Calculated properties

r2SCAN+rVV10 predicts that the reaction [C4H8O]H* + HfCl4 → [C4H8O]HfCl3* + HCl at a full inhibitor layer of butanal (bound by butanal + H* → C4H9O*; 3.0 per nm²) on monoclinic ZrO₂(1̄11), hydroxylated (4.5 bridging OH per nm²) (1.33 nm² of surface per supercell) (remark: an unconfirmed saddle) has a Bader charge of the reacting H atom at the transition state of 0.48 e, a Bader charge of the reacting O atom at the transition state of -1.21 e, a Bader charge of the reacting Hf atom at the transition state of 2.55 e and a Bader charge of the reacting Cl atom at the transition state of -0.52 e.
r2SCAN+rVV10 predicts that the reaction N-H* + WF6 → N-WF5* + HF at a full inhibitor layer of acetic acid (bound by AcOH + NH2* → C2H3O2* + NH3; 4.3 per nm²), less one molecule per cell, on a-Si₃N₄ slab terminated by NH₂ (4.3 nm⁻²) and NH (4.3 nm⁻²) (1.16 nm² of surface per supercell) (remark: one patch of a glass that a learned potential made; the slab has a lower form) has a Bader charge of the reacting H atom at the transition state of 0.64 e, a Bader charge of the reacting W atom at the transition state of 3.35 e and a Bader charge of the reacting F atom at the transition state of -0.71 e.
r2SCAN+rVV10 gives the reaction O-H* + AlMe3 → O-AlMe2* + CH4 (first ligand exchange) on a-SiO₂ (4.1 OH/nm²) (simulation box cross-sectional area: 1.45 nm2) (remark: one patch of a glass that a learned potential made; charges from the smooth valence density) a Bader charge of the reacting H atom at the transition state of 0.50 e, a Bader charge of the reacting Al atom at the transition state of 2.32 e and a Bader charge of the reacting C atom at the transition state of -0.62 e.
r2SCAN+rVV10 gives the reaction C5H7O2* + H* → Hacac at a full inhibitor layer of acetylacetone (enol) (bound by Hacac + OH* → C5H7O2* + H2O; 3.3 per nm²) on amorphous HfO2 with 6.7 OH per nm² (1.19 nm² cell) (remark: one patch of a glass that a learned potential made) a Bader charge of the reacting H atom at the transition state of 0.64 e.
r2SCAN+rVV10 predicts that the reaction C4H12NOSi* + H* → C4H13NOSi at a full inhibitor layer of bis(dimethylamino)dimethylsilane (bound by SiMe2(NMe2)2 + H* → SiC4H12N* + C2H7N; 1.4 per nm²) on Cu2O(100) with 5.6 bridging OH per nm² (a model of copper's native oxide) (1.43 nm² cell) (remark: the saddle may be that of another motion) has a Bader charge of the reacting H atom at the transition state of 0.62 e.